Computed values

[r2SCAN+D3(BJ)] InAl3Te2S2 in Cm: average volume per atom = 27.0 Å³ per atom
[hybrid DFT (HSE06)] Sc4PtCu2Al in R-3m, Ag substituting for Cu, 1 in 8: ΔE_sub = 0.05 eV
[DFT (r2SCAN)] HfSi2 in C2/c, Zn_Si (next to 6 Hf and 2 Si), 1 in every 20 substituted: density of states within about 0.4 eV of the Fermi energy = 0.196 states/eV per atom
[DFT (r2SCAN)] Ba2CdSe3 in Pnma, Bi_Cd, 1 in every 8 substituted: cell length a = 9.368 Å, b lattice parameter = 4.566 Å, unit cell dimension c = 18.03 Å, avg. dopant–NN distance (4 neighbors) = 2.867 Å, volumetric strain based on volume per atom = 1.366 %
[r2SCAN+rVV10] Cu3Au-type NbIr3, Cu_Nb, 1 in every 8 substituted: ΔE_sub = 3.38 eV
[hybrid DFT (HSE06)] (10-10) YbHg3 surface in P6_3/mmc, film thickness 11.2 Å (remark: doubtful: it includes the strain energy of another functional's geometry): surface formation energy = 0.54 J/m²
[DFT (PBEsol)] Li3CuCl4 in R3m: softest optical mode frequency at q = 0 (negative if unstable) = 33.69 1/cm
[hybrid DFT (HSE06)] InSbGeTe4 in R3m: computed minimum direct energy gap = 1.026 eV, directional harmonic mean hole mass ⟨1/m_h*⟩⁻¹ = 0.266 mₑ
[r2SCAN+SOC] IrNi3Si2 in Pmc2_1: density of states within about 0.4 eV of the Fermi energy = 0.297 states/eV per atom
[DFT (r2SCAN)] MgHfZn2 in Fm-3m, In substituting for Zn, 1 in 16: cell length a = 6.533 Å, avg. dopant–NN distance (8 neighbors) = 2.921 Å, volumetric strain based on volume per atom = 1.740 %
[PET-OMat-S (machine-learned potential)] La3Ni4In2 in C2/m: heat of formation = -0.39 eV/atom
[MACE-MPA-0 (machine-learned potential)] Zr3GaN in Cmcm: elastic-constant Debye temperature T_D = 426.3 K